Simulation summary

Crystal & Symmetry & Method & Mean distance from the Be site to its 6 nearest neighbours [Å] \\
\hline
Pb3Sn2BeTe6 & C2/m & r2SCAN & 2.904 \\
BeSn2HgSe4 (beryllium tin mercury selenide) & #10 & PBEsol & 2.605 \\